## Ga on Si's site near the interface of amorphous SiO2 on amorphous InGaZnO4, 1.0 Å into the amorphous SiO2 from interface 2, at a site bonded to 4 O
DFT-HSE06 results
remark: one site in one model; a metastable level; involves a charge at which the stack's own anions bond to each other; this method missed its lab check; includes rebonding
mass-weighted distortion ΔQ (+1/0): 10.6 amu^½ Å

## cubic yttrium oxide in No. 206, Ni-on-Y substitution, on the Y site with 6 O neighbours at a mean 2.28 Å, net spin 2 μB at charge -1 and 1 μB at charge -2, in a metastable form at charge -1
DFT-HSE06 results
total mass-weighted distortion ΔQ (-1/-2): 6.24 amu^½ Å
maximum atomic displacement between charge states -1 and -2: 0.75 Å

## rutile titanium dioxide, Ni-on-Ti substitution, net spin 1 μB at charge +1 and 0 μB at charge 0
HISS results
remark: one charge is never the lowest (negative U); the spin is unsure; the same atoms are lower as another defect; depends on the cell's size
total mass-weighted distortion ΔQ (+1/0): 2.91 amu^½ Å
maximum atomic displacement between charge states +1 and 0: 0.25 Å

## interstitial O near the interface of HfSiO4 on Si(001), 0.8 Å into the Si from interface 2, the lower (001) face of Si against HfSiO4, bonded to 2 Si at charge 0, bonded to 1 Hf + 1 Si at charge -2
DFT-HSE06 results
remark: one site in one model; one charge is only metastable; includes a wider rearrangement of the stack; the defect moves or rebonds away from this site; its depth differs with its charge; this method missed its lab check; includes rebonding
mass-weighted distortion ΔQ (-1/-2): 13.3 amu^½ Å